Computed values

With optB88-vdW//r²SCAN+rVV10, we obtain for HfCl4 adsorbed on a full inhibitor layer of isopropanol (bound by iPrOH → C3H7O* + ½ H2; 3.4 per nm²) on Cu(111) (clean surface) (cell footprint 1.48 nm²) (remark: not checked against measurements; the adsorbed precursor has a lower state, perhaps behind a barrier) a molecular adsorption energy (negative if bound) of -0.59 eV. Calculations on HfI4 adsorbed on a full inhibitor layer of butanethiol (bound by BuSH → C4H9S* + ½ H2; 6.1 per nm²) on W(110) (clean surface) (cell footprint 1.48 nm²) with optB88-vdW//r²SCAN+rVV10 (remark: not checked against measurements) yield a molecular adsorption energy (negative if bound) of -0.58 eV. With r²SCAN+rVV10, we obtain for trihydrido(trimethylamine)aluminium adsorbed on a full inhibitor layer of butanethiol (bound by BuSH → C4H9S* + ½ H2; 5.7 per nm²) on bare Ru(0001) (1.57 nm² cell) (remark: not checked against measurements) a molecular adsorption energy (negative if bound) of -0.32 eV. Calculations on H2 adsorbed on β-Si3N4(0001) with 6.0 OH and 6.0 NH per nm², carrying the product of O-H* + Ru(cymene)(chd) → O-Ru(cymene)(chd·H)* (cell footprint 1.50 nm²) with optB88-vdW//r²SCAN+rVV10 (remark: not checked against measurements; the slab has a lower form) yield a molecular adsorption energy (negative if bound) of -0.13 eV. With r²SCAN+rVV10, we obtain for HfCl4 adsorbed on a full inhibitor layer of butanethiol (bound by BuSH → C4H9S* + ½ H2; 5.0 per nm²) on 0.50 ML O/Mo(110) in the (2×1) phase (3-fold hollow sites) (cell footprint 1.82 nm²) (remark: not checked against measurements) a molecular adsorption energy (negative if bound) of -0.50 eV. With r²SCAN+rVV10, we obtain for tetrakis(dimethylamido)hafnium adsorbed on a full inhibitor layer of phenylphosphonic acid (bound by PhPO3H2 + OH* → PC6H5O3* + H* + H2O; 3.3 per nm²) on amorphous HfO2 with 6.7 OH per nm² (1.19 nm² cell) (remark: not checked against measurements; one patch of a glass that a learned potential made) a molecular adsorption energy (negative if bound) of -1.02 eV. Calculations on tricarbonyl(trimethylenemethane)ruthenium adsorbed on a full inhibitor layer of (dimethylamino)trimethylsilane (bound by SiMe3(NMe2) + H* → SiC3H9* + C2H7N; 2.5 per nm²) on SiO2(101) (α-cristobalite, 4.9 single SiOH/nm²) (cell footprint 1.63 nm²) with ωB97M-V//r²SCAN+rVV10 (remark: not checked against measurements) yield a molecular adsorption energy (negative if bound) of -0.52 eV. Calculations on tricarbonyl(cycloheptatriene)molybdenum adsorbed on a full inhibitor layer of 3-hexyne (bound by hexyne → C6H9* + ½ H2; 2.8 per nm²) on clean (100) surface of TiN (cell footprint 1.78 nm²) with rev-vdW-DF2//r²SCAN+rVV10 (remark: not checked against measurements) yield a molecular adsorption energy (negative if bound) of -0.46 eV. Calculations on MoO2Cl2 adsorbed on a full inhibitor layer of pinacolborane (bound by HBpin + H* → BC6H12O2* + H2; 2.7 per nm²), less one molecule per cell, on a-Al2O3 with an OH site density of 7.2 sites/nm² (cell footprint 1.11 nm²) with HSE06-D3(BJ)//r²SCAN+rVV10 (remark: not checked against measurements; includes a rearrangement of the surface; one patch of a glass that a learned potential made; the slab has a lower form) yield a molecular adsorption energy (negative if bound) of -1.64 eV. Calculations on MoO2Cl2 adsorbed on a full inhibitor layer of 3-hexyne (bound by hexyne + H* → C6H11*; 2.7 per nm²) on native oxide of tungsten, modeled as amorphous WO3 with 4.1 OH per nm² (cell footprint 1.46 nm²) with r²SCAN+rVV10 (remark: not checked against measurements; one patch of a glass that a learned potential made) yield a molecular adsorption energy (negative if bound) of -0.51 eV.